Simulation summary

(110) W5Mo surface (P4/mmm), 8.9 Å thick film by r2SCAN+SOC → E_surf 3.5 J/m^2
(11-20) RbLiRuF6 surface (P312), 7.9 Å thick film by r2SCAN+rVV10 (remark: doubtful: it includes the strain energy of another functional's geometry) → E_surf 0.8 J/m^2
Cs2CaCdI6 (P-3m1), (10-10) surface, 7.1 Å film by PET-OMat-S (machine-learned potential) → E_surf 0.0 J/m^2
(001) KInS surface (Cmcm), 12.0 Å thick film by TM (remark: doubtful: it includes the strain energy of another functional's geometry) → E_surf 0.3 J/m^2
(100) FeCuAl surface (P4/nmm), 5.8 Å thick film by PET-OMat-S (machine-learned potential) → E_surf 2.0 J/m^2
(111) Cs2WBr6 surface (Fm-3m), 12.2 Å thick film by r2SCAN+rVV10 (remark: doubtful: it includes the strain energy of another functional's geometry) → E_surf 0.2 J/m^2
(110) Ag2Cu7 surface (I4/mmm), 5.8 Å thick film by SevenNet-0 (machine-learned potential) → E_surf 1.2 J/m^2
(110) TaWSi4 surface (P4/mmm), 6.8 Å thick film by PET-OMat-S (machine-learned potential) → E_surf 2.0 J/m^2
RbNaTlBi (R3m), (11-20) surface, 5.3 Å film by TM (remark: doubtful: it includes the strain energy of another functional's geometry) → E_surf 0.3 J/m^2
(110) RbIO3 surface (Pmn21), 10.9 Å thick film by DFT (PBEsol) → E_surf 0.3 J/m^2
(100) Zr2Te surface (C2/m), 22.8 Å thick film by PET-OMat-S (machine-learned potential) → E_surf 0.7 J/m^2
(010) Ba2PdPH surface (P21/m), 4.4 Å thick film by hybrid DFT (HSE06) → E_surf 0.5 J/m^2
(110) V5CoPt4 surface (P4/mmm), 5.6 Å thick film by r2SCAN+rVV10 → E_surf 3.1 J/m^2
(100) Sc4IrBi2 surface (I4/mcm), 11.0 Å thick film by MACE-MPA-0 (machine-learned potential) → E_surf 0.9 J/m^2
Sc2RhGa3 (P63/mmc), (10-10) surface, 4.5 Å film by hybrid DFT (HSE06) (remark: doubtful: it includes the strain energy of another functional's geometry) → E_surf 1.4 J/m^2
Cu8Al (I4/mmm), (100) surface, 7.6 Å film by hybrid DFT (HSE06) (remark: doubtful: it includes the strain energy of another functional's geometry) → E_surf 1.5 J/m^2
(110) KNa2P surface (Fm-3m), 12.7 Å thick film by LDA (VWN) (remark: doubtful: it includes the strain energy of another functional's geometry) → E_surf 0.5 J/m^2
(0001) Co2Ni3Cu surface (P-3m1), 18.2 Å thick film by r2SCAN+rVV10 (remark: doubtful: it includes the strain energy of another functional's geometry) → E_surf 2.2 J/m^2
(100) TiW2NbO8 surface (Cmmm), 10.1 Å thick film by SevenNet-0 (machine-learned potential) → E_surf 0.9 J/m^2
(100) GdPt2Si2 surface (P4/nmm), 6.3 Å thick film by DFT (r2SCAN) (remark: doubtful: it includes the strain energy of another functional's geometry) → E_surf 1.5 J/m^2
(10-10) BaSr2Au6 surface (P6/mmm), 7.1 Å thick film by DFT (PBEsol) → E_surf 0.9 J/m^2
(11-20) ordered In0.2Ga0.8P surface (R3m), 5.9 Å thick film by DFT (r2SCAN) (remark: doubtful: it includes the strain energy of another functional's geometry) → E_surf 0.9 J/m^2
(010) Ti2NbC surface (C2/m), 10.6 Å thick film by DFT (PBEsol) → E_surf 2.7 J/m^2
HfZr2MoC4 (C2/m), (010) surface, 6.4 Å film by DFT (r2SCAN) (remark: doubtful: it includes the strain energy of another functional's geometry) → E_surf 3.1 J/m^2